First-principles data

1L-HgI2/1L-InSe
functional: r2SCAN+rVV10 with HSE06 band edges
remark: this method failed a lab check: barrier for holes
valence band step from the top layer to the bottom layer: -0.0209 eV

Sb(0001) on Ti-ended Ti3SiC2(0001) (312 MAX structure)
functional: r2SCAN+rVV10
work of separation W_sep: 2.10 J/m2
equilibrium contact angle: 0 °
interfacial separation: 2.35 Å

Ge(110) with a Na overlayer
functional: r2SCAN with HSE06 band edges
n-SBH: 0.686 eV
p-SBH: -0.0334 eV

1L-BiOCl/1L-BiOI
functional: HSE06 with r2SCAN's spin-orbit shift
computed Eg(bottom layer): 2.01 eV
computed Eg(top layer): 3.51 eV